Simulation summary

We ran HSE06+D3(BJ) on SnZnSe2 in P3m1 (at 4 GPa) and found that its calculated bandgap is 0.4 eV.
We ran MACE-MPA-0 (machine-learned potential) on InCo2AsP in Fmm2, No. 42 (remark: doubtful: it relaxed to a cell whose proportions differ from the given one's by over 8%; without LO-TO splitting) and found that its top zone-centre optical mode is 272 1/cm.
We ran PET-MAD-S 1.6+D3(BJ) (machine-learned potential) on Cd2Zn4S3Se3 in P3m1, No. 156 and found that its Hill-averaged shear modulus G_H is 22.94 GPa, its Young's modulus (Voigt–Reuss–Hill average) is 61.40 GPa, its elastic stiffness c11 is 92.24 GPa, its elastic stiffness c12 is 47.06 GPa, its elastic stiffness c13 is 43.02 GPa and its elastic stiffness c33 is 121.9 GPa.
When La4Zn3 intermetallic in R-3, No. 148 is calculated with HSE06, the formation energy per atom is -0.2 eV atom⁻¹.
We ran SevenNet-l3i5 (machine-learned potential) on Zr2Ru3Ni intermetallic in R-3m, No. 166 and found that its volume per atom is 16 Å³ per atom.
We ran HSE06 on LaAu4Al3 intermetallic in P4/mmm, No. 123 and found that its average DOS within approximately ±0.2 eV of the Fermi level is 0.470 states/eV per atom.
When K3BiAs6Se12 in P-3, No. 147 is calculated with r2SCAN, the electron effective mass is 0.36 mₑ.
When silver cadmium indium selenide (AgCdInSe3) in Cc, No. 9 is calculated with r2SCAN, the formation energy per atom is -0.6 eV atom⁻¹.
When strontium titanium cobalt oxide (Sr4TiCoO8) in Cmmm, No. 65 (at 8 GPa) is calculated with r2SCAN, the magnetic moment is 0.1 μ_B/atom.
When C13H10N4Se5 in C2, No. 5 is calculated with LDA (remark: doubtful), the electron effective mass is 2.66 mₑ.
We ran r2SCAN on vanadium tungsten carbide (V3WC4) in P4/mmm, No. 123 and found that its average DOS within approximately ±0.2 eV of the Fermi level is 0.520 states/eV per atom, its elastic stiffness c11 is 617.4 GPa, its elastic stiffness c12 is 232.0 GPa, its elastic stiffness c13 is 144.7 GPa and its elastic stiffness c44 is 198.4 GPa.
We ran PBEsol+D3 on AuGaClBr3 in P1, No. 1 and found that its electron effective mass is 0.48 mₑ.